First-principles data

Calculations on the reaction Co(CH3CH(CH2)CH3)(tmeda)Cl* → Co(tmeda)Cl* + CH3CH(CH2)CH3* on Al/Co-terminated CoAl(110) (tmeda: tetramethylethylenediamine) with r2SCAN+rVV10//rev-vdW-DF2 (remark: the same calculation in rev-vdW-DF2 missed its lab check; a bond is so stretched that an adsorbate may be little more than its pieces; the energy of spin polarization is rev-vdW-DF2's; may be too high, as its change with spin is borrowed; the barrier may be far too high, as the path may not begin at the reactant's lowest pose; the slab's lower magnetic state isn't used) yield an E$_{a}$ from the adsorbed reactant of 0.70 eV. With PBEsol on HSE06 geometries, we obtain for copper replacing silicon (CuSi) in low quartz (SiO$_{2}$) (charge 0, spin 3/2, about C2 symmetry, nucleus: Si with 4 O at 1.61 to 1.63 Å, 3.11 Å from the atom with the most spin, mean of 2 alike, the higher in isotropic coupling's size of 2 such) an atomic spin population (Voronoi partitioning) of 0.007 electrons. Calculations on gaseous GaMe3(NMe3) (name: trimethyl(trimethylamine)gallium) with binary-encounter-Bethe (BEB) theory on Hartree-Fock orbitals with an ωB97M-V threshold (remark: not checked against measurements) yield a total electron-impact ionization cross section at 10 eV of 0.443 Å², a total electron-impact ionization cross section at 12 eV of 1.21 Å², a total electron-impact ionization cross section at 15 eV of 2.93 Å², a total electron-impact ionization cross section at 20 eV of 7.84 Å², a total electron-impact ionization cross section at 30 eV of 15.1 Å² and a total electron-impact ionization cross section at 50 eV of 21.3 Å². Calculations on Bi$_{5}$Cu$_{4}$S$_{10}$ in C2/m, #12 (r2SCAN structure, axes b < c < a) with PBEsol + Boltzmann transport with a constant relaxation time (remark: the same calculation in r2SCAN missed its lab check on Hall coefficients for a constant mean free path; a component's sign depends on the scattering that is assumed; so anisotropic that a polycrystal's value can lie far from the mean) yield a directionally averaged low-field Hall coefficient R$_{0}$ at T = 295 K of 2.58 ×10⁻¹⁰ m³/C. With ωB97X-D3(BJ), we obtain for gaseous HfCp(NMe2)3⁺ (doublet, cation of: (cyclopentadienyl)tris(dimethylamido)hafnium) a N-Hf-N bond angle (min.) of 102 ° and a maximum N–Hf–N valence angle of 110 °. Calculations on nitrogen in an interstitial position (N$_{i}$) in monoclinic ZrO$_{2}$ (charge +3, C1 symmetry, local vibrational mode: the 2nd highest of 3, mainly a stretch of O-N) with RPBE at r2SCAN's lattice (remark: its lab check passed, but had no case like this) yield a harmonic vibrational frequency of 1155 cm^-1. Calculations on the reaction F* + H* → HF(g) (recombinative desorption) at the two atoms of one dimer (Si-F and Si-H) on H-terminated Si(001)-2×1 (except at the reaction site) (2.36 nm² cell) with r2SCAN+rVV10 (remark: its k-points omit Γ, so the gap may be too wide) yield a highest occupied level of the slab relative to the vacuum level before the reaction of -5.47 eV, an E$_{LUMO}$ − E$_{vac}$ of the slab before reaction of -3.51 eV, a slab HOMO energy vs. vacuum after reaction (any gas-phase product removed) of -5.15 eV and a post-reaction slab LUMO (vs. vacuum, any volatile product removed) of -3.99 eV. With ωB97M-V//ωB97X-D3(BJ), we obtain for the gas-phase DEA channel NbO(OH) + e⁻ → NbO⁻ + OH (remark: not checked against measurements) a thermodynamic threshold (T = 0 K) of 3.55 eV. With ωB97M-V without VV10//ωB97X-D3(BJ), we obtain for gaseous SnH2 (name: tin dihydride) (remark: not checked against measurements) an average static electronic dipole polarizability of 7.22 Å³. Calculations on an Al atom (bonded to 3 O at 1.71 to 2.20 Å and 1 N at 1.90 Å; 2.5 Å from the defect's centre; 1.0 Å into the amorphous Al2O3 from the interface at the N face (000-1) of Al0.25Ga0.75N) at an O vacancy (charge +2; 1.1 Å into the amorphous Al2O3 from the interface at the N face (000-1) of Al0.25Ga0.75N) in a stack of (0001) Al$_{0.25}$Ga$_{0.75}$N capped with Al$_{2}$O$_{3}$ with HSE06 ΔSCF (remark: atoms' shifts narrowly missed their lab check; one small model of the interface; the glass has partly ordered; includes a wider rearrangement of the stack; the frozen core made Al's shifts 12% off in test molecules; includes this model's interface dipole; not converged with the cell's size) yield an Al 2p BE shift (reference: mean line position inside defect-free Al$_{0.25}$Ga$_{0.75}$N) of 2.66 eV. Calculations on the reaction CrOF$_{4}$(g) + e⁻ → CrF$_{4}$⁻(g) + O(g) with PBE0-D3(BJ)//ωB97X-D3(BJ) (remark: not checked against measurements) yield a thermodynamic threshold (T = 0 K) of -1.92 eV. Calculations on the gas-phase EI fragmentation SiF(NH$_{2}$) + e⁻ → [Si(NH$_{2}$)]⁺ + F + 2e⁻ with ωB97M-V//ωB97X-D3(BJ) (remark: not checked against measurements) yield a thermodynamic threshold (T = 0 K) of 13.02 eV.